| compound | symmetry | system | theory | remark | substitutional energy [eV] |
|---|---|---|---|---|---|
| rhombohedral Cr2Ti2HfN5 | R3m | point defect Sn_Ti (site 1 of 2), substitution level 1/8 | PET-OMat-S (machine-learned potential) | - | 6.9 |
| monoclinic Ga5In3Se6S2 | Pm | point defect Si_Ga (site 4 of 5), substitution level 1/10 | HSE06+D3(BJ) | doubtful: it includes the strain energy of another functional's geometry | 2.0 |